We ran MS-B86bl on Hf at the Nb position (12-fold site) in Nb₅Se₄ [I4/m] (1 of 15 replaced) (remark: doubtful: it includes the strain energy of another functional's geometry) and found that its substitution energy E_sub is -0.16 eV.

When Pb at the Ag position in Al₇Ag₂La₂Sr [C2/m] (1 of 6 replaced) is calculated with HSE06, the density of electronic states g(E) within roughly 0.4 eV on either side of the Fermi level is 0.290 states/eV per atom.

When a (100) slab of In₂ScYN₄ [I4̄m2] (film thickness 9.4 Å) is calculated with vdW-DF3-opt1 (remark: doubtful: it includes the strain energy of another functional's geometry), the γ_surf is 1.09 J/m^2.

We ran r2SCAN+rVV10 on a neutral Ca vacancy in a sheet of CaO₄Cl₂ (28-atom simulation cell, with respect to the elemental phases) and found that its E_f is 9.10 eV.

We ran r2SCAN+rVV10 on a neutral Y interstitial in Y8CGe3Te4 [R-3m] (32-atom cell) (remark: doubtful: the moment doesn't fit the electron count, so bands are partly filled on this k-mesh) and found that its total magnetization of the cell is 1.222 μ_B and its highest spin moment of any atom is 0.183 μ_B.

When a (010) slab of BiRuSb [P2₁/c] (film thickness 10.2 Å) is calculated with PBEsol (remark: doubtful), the vacuum work function is 4.45 eV.

We ran PBEsol on a (101̄0) slab of InIrHf [P6̄2m] (film thickness 15.5 Å) and found that its calculated E_g is 0.00 eV.

We ran HSE06 on a thin (110)-oriented layer of Al₂InNi₃ (thickness ≈ 8 Å, indices referred to the ordered cell, Mg substituted for the outermost Al) and found that its calculated E_g is 0.00 eV.

We ran WC on Sb substituting for Si (site 1 of 3) in Mg9Si5 [P63/m] (1 in 10) and found that its density of electronic states g(E) within roughly 0.4 eV on either side of the Fermi level is 0.174 states/eV per atom.

When Pb₂RuCaO₆ [P2₁/c] is calculated with r2SCAN, the ΔH_f is -1.64 eV/atom.

We ran MACE-MPA-0+D3(BJ) (machine-learned potential) on a 2D form of Bi₂SSe₂ [R3m] (1 ML) and found that its cleavage energy E_cl is 0.34 J/m^2.

We ran HSE06 on a (010) slab of MgBaO₂ [Pnma] (film thickness 6.9 Å) (remark: doubtful: it includes the strain energy of another functional's geometry) and found that its γ_surf is 0.72 J/m^2.

We ran r2SCAN on Cs₃PSe₃ [R3m] and found that its volume per atom is 37.9 Å³ per atom.

When Li at the Cu position in Al₉Cu₂Pt₄ [P1̄] (1 of 4 replaced) is calculated with HSE06, the substitution energy E_sub is 0.57 eV.

We ran PBEsol on a (101̄1) slab of Sn₄NiPd₂ [R3̄m] (film thickness 14.4 Å) and found that its calculated E_g is 0.00 eV.

When Te at the Al position in Al₂NiO₄ [I4₁/amd] (1 of 8 replaced) is calculated with PBEsol+DMFT, the long-time d-shell moment in the paramagnet (maximum over sites) is 1.928 μ_B and the largest instantaneous d-electron local moment is 1.950 μ_B.